{"compound": "reduced-density amorphous InGaZnO4 (ρ = 5.24 g cm⁻³)", "system": "Zn atom (bonded to 3 O; 3.14 Å from the defect) at an O vacancy (charge +2; the missing O was bonded to 2 Ga and 1 Zn; nearest metals Zn at 2.8 Å, Ga at 3.0 Å, Ga at 3.1 Å, Ga at 3.1 Å and Zn at 3.1 Å)", "method": "HSE06 on r2SCAN geometries", "remark": "such values missed their lab check; a learned potential made the glass; includes a lasting rearrangement of the glass", "QCC C_Q for Zn-67 [MHz]": 45.8}
{"compound": "indium zinc oxide (amorphous, 1 In per 3 Zn)", "system": "Zn atom (bonded to 4 O; 2.36 Å from the defect) at interstitial H (charge -1; as a hydroxyl; nearest metals In at 2.3 Å, Zn at 2.4 Å, Zn at 2.6 Å, In at 2.7 Å and Zn at 2.7 Å)", "method": "LAK on r2SCAN geometries", "remark": "such values missed their lab check; a learned potential made the glass; it may ionize in a larger cell; metals trap two of the electrons, and in HSE06 such forms are almost never as stable as charge +1", "QCC C_Q for Zn-67 [MHz]": 17.8}
{"compound": "amorphous In-Ga-Zn oxide (In:Ga:Zn = 2:1:1)", "system": "Zn atom (bonded to 4 O; 3.95 Å from the defect) at an O vacancy holding two H (charge 0; as two H on metals; the missing O was bonded to 1 In, 1 Ga and 2 Zn; nearest metals In at 1.9 Å, Ga at 2.0 Å, Zn at 2.1 Å, Zn at 2.2 Å and Zn at 3.6 Å)", "method": "LAK on r2SCAN geometries", "remark": "such values missed their lab check; a learned potential made the glass", "QCC C_Q for Zn-67 [MHz]": 36.0}
{"compound": "amorphous mixed oxide of indium, gallium and zinc in the atomic proportions 1:1:4", "system": "Zn atom (bonded to 4 O; 3.07 Å from the defect) at interstitial H (charge -1; as H on metal; nearest metals Ga at 1.5 Å, In at 2.3 Å, Zn at 2.5 Å, Zn at 2.5 Å and Zn at 3.1 Å)", "method": "r²SCAN", "remark": "such values missed their lab check; a learned potential made the glass; usually not the lowest form at this charge; includes a lasting rearrangement of the glass", "QCC C_Q for Zn-67 [MHz]": -24.0, "ηQ": 0.74}